Calculated properties

r2SCAN gives tetragonal FeRuAl$_{2}$ (I4/mmm, no. 139) a net magnetic moment μ of 0.00 μB per atom. a learned potential, Reuss's bound at 300 K, on a structure that the potential relaxed and DFT didn't gives ScCu2 (Imma) a Reuss-averaged bulk modulus B$_{R}$ at 300 K (ML potential) of 97.5 GPa. r2SCAN gives tetragonal KAcO$_{2}$ (I4$_{1}$/amd, no. 141) a ρ of 6.29 g/cm^3, a formation energy with respect to competing phases of 31 meV per atom and a cohesive energy of the solid of 5.26 eV atom⁻¹. r2SCAN, of the electrons alone, at long wavelengths gives aeschynite-type CaTa$_{2}$O$_{6}$ a refractive index n of 2.134 and an optical anisotropy Δn of 0.182. r2SCAN+rVV10 gives tetragonal SrHg$_{2}$IF (P4/nmm, no. 129) an average volume per atom of 27.5 Å³/atom. r2SCAN+rVV10, from the Fermi surface gives AgBi2 (I4/mcm) a mean intraband plasma frequency of 4.92 eV. r2SCAN+D4 with independent particles and HSE06's gap, at long wavelengths predicts that monoclinic Cu$_{2}$Ga$_{3}$Se$_{4}$Br$_{3}$ (Pm, no. 6) (gap: HSE06, wavelength: 589, thickness: 500) has an index of refraction n(λ → ∞) at the independent-particle level of 2.26 and an independent-particle birefringence Δn in the long-wavelength limit of 0.098. r2SCAN, for the best-conducting or the mean polarisation predicts that tetragonal Sc$_{2}$RuRh$_{5}$C (I4mm, no. 107) has a lowest plasmon energy (best-conducting or mean polarization) of 10.02 eV. r2SCAN predicts that hexagonal SrBe$_{3}$O$_{4}$ (P$\bar{6}$2c, no. 190) has an enthalpy of formation of -2.99 eV atom⁻¹. r2SCAN predicts that tetragonal RbAlSn (P4/nmm, no. 129) has a room-temperature resistivity of 64.4 μΩ·cm. PBE predicts that Au2SO4 (C222) has a net magnetic moment μ of 0.00 μB per atom. HSE06 predicts that wurtzite MgS has a calculated VBM–CBM gap of 4.54 eV. r2SCAN predicts that tetragonal LiFeP (P4/nmm, no. 129) has an average volume per atom of 14.0 Å³/atom. r2SCAN predicts that Cs2MgBr4 (Pnma) has an average volume per atom of 40.3 Å³/atom. r2SCAN gives FeB-type ZrGe a calculated VBM–CBM gap of 0.00 eV. When it is measured, the band gap is 0 eV (metallic, no gap). r2SCAN+rVV10 predicts that tetragonal Rb$_{2}$PbF$_{4}$ (I4/mmm, no. 139) has a ρ of 4.75 g/cm^3, a formation energy with respect to competing phases of 84 meV per atom and a cohesive energy of the solid of 3.90 eV atom⁻¹. r2SCAN predicts that YAl2Ge2 (P-3m1) has a ρ of 4.63 g/cm^3, a formation energy with respect to competing phases of -22 meV per atom, a cohesive energy of the solid of 4.30 eV atom⁻¹ and a Fermi-level density of states of 0.29 per eV per atom. r2SCAN predicts that cubic Zr$_{2}$Pt (Fd$\bar{3}$m, no. 227) has a ρ of 10.04 g/cm^3, a formation energy with respect to competing phases of 36 meV per atom, a cohesive energy of the solid of 6.48 eV atom⁻¹ and a Fermi-level density of states of 0.63 per eV per atom. r2SCAN gives trigonal Ag$_{3}$Hg$_{2}$GaO$_{2}$ (P$\bar{3}$m1, no. 164) a net magnetic moment μ of 0.00 μB per atom. r2SCAN predicts that trigonal CsLuS$_{2}$ (P$\bar{3}$m1, no. 164) has an electronic dielectric constant of 4.67, a min. optical phonon freq. of 46 cm⁻¹ and a maximum phonon frequency ω$_{max}$ of 293 cm⁻¹. r2SCAN gives Cu6SnWS8 (F-43m) a net magnetic moment μ of 0.00 μB per atom. r2SCAN predicts that Na2TeO4 (Cmmm) has a static dielectric constant of 7.0. r2SCAN predicts that tetragonal MgMnSeS (P4/nmm, no. 129) has an enthalpy of formation of -1.27 eV atom⁻¹. r2SCAN+rVV10 gives tetragonal SrAg$_{2}$As$_{2}$ (I4/mmm, no. 139) a ρ of 6.88 g/cm^3, a formation energy with respect to competing phases of 43 meV per atom, a cohesive energy of the solid of 3.41 eV atom⁻¹ and a Fermi-level density of states of 0.37 per eV per atom. r2SCAN, of the electrons alone, at long wavelengths predicts that tetragonal ZnPt(CN)$_{4}$ (I$\bar{4}$m2, no. 119) has a refractive index n of 1.714 and an optical anisotropy Δn of 0.227. r2SCAN gives monoclinic Li$_{2}$TeO$_{4}$ (C2/m, no. 12) a formation energy with respect to competing phases of 36 meV per atom. r2SCAN predicts that orthorhombic NaLiPd (Pnma, no. 62) has a net magnetic moment μ of 0.00 μB per atom. r2SCAN+rVV10 gives orthorhombic IrAsSe (Pmn2$_{1}$, no. 31) an average volume per atom of 18.2 Å³/atom. r2SCAN predicts that orthorhombic KAlSi (Cmcm, no. 63) has a net magnetic moment μ of 0.00 μB per atom. a learned potential, harmonic, on a structure that the potential relaxed and DFT didn't predicts that monoclinic ordered LaI$_{0.5}$Cl$_{0.5}$O$_{3}$ (P2$_{1}$/c, no. 14) (element: I) has a lowest Γ-point optical phonon frequency from a machine-learned potential (negative if imaginary) of 48 cm⁻¹, a highest Γ-point phonon frequency without LO-TO splitting (machine-learning potential) of 764 cm⁻¹, a lowest phonon frequency at cell-doubling wavevectors from a machine-learning potential (negative if imaginary) of 8 cm⁻¹ and a maximum phonon frequency (machine-learning potential) of 785 cm⁻¹. rev-vdW-DF2 predicts that Hg3(SO4)S2 (R3m) has an average volume per atom of 22.9 Å³/atom. r2SCAN+rVV10 gives As2SeS2 (P21) an enthalpy of formation of -0.16 eV atom⁻¹.